Computed values

Task: estimate the r2SCAN+rVV10 result for antipolar orthorhombic (Pbca) HfO2 with Ba on 3.12% of the cation sites and compensating vacancies on 1.56% of the O sites (clamped to the polar phase's (111) plane at +3% biaxial strain, in its own lowest orientation, one quasi-random Hf31BaO63 cell).
Answer: Ba effective coordination number 7.7, average bond length of Ba 2.643 Å, Hf effective coordination number 6.6, average bond length of Hf 2.145 Å, O effective coordination number 3.3 and average bond length of O 2.145 Å